Calculated properties

With PBEsol+D3(BJ), we obtain for wurtzite GaSb in P63mc (+2% biaxial strain in the (10-10) plane) a volume of 28.3 Å³ per atom.